Computed values

crystal; case; method; Zr-I distance in the product between the atoms that were meant to bond [Å]
hydroxylated m-ZrO2(-111) [4.5 bridging OH nm⁻²]; etch step *Zr + *OH + HI(g) → *Zr-I + H2O(g) (HI turning OH into H2O), surface unit cell of 1.33 nm²; r²SCAN+rVV10; 3.61